DFT results

Within rev-vdW-DF2, the reaction NO* → N* + O* on Sc/Si-terminated ScSi(010) (axes c < a < b) is found to have a TS N···O distance (bond cleavage) of 1.63 Å, a ν‡ (magnitude of the imaginary frequency, fixed slab) of 212 cm⁻¹, a net QTAIM charge on the adsorbate in the transition state of -2.20 e and a ZPE difference between transition state and initial state of -0.02 eV.

a C₃≡Si• centre near the nitrided SiO₂/4H-SiC interfaces on the polar faces (0.7 Å into the 4H-SiC from interface 1, the Si face, (0001), of 4H-SiC against nitrided SiO2) was studied in DFT-HSE06 (remark: one site in one model), where its total spin magnetisation in charge state +1 equals 0.00 μ_B, its shortest bond length of the Si atom, to C, charge state +1 equals 1.812 Å and its IAO charge of the Si atom, charge state +1 equals 1.19 e.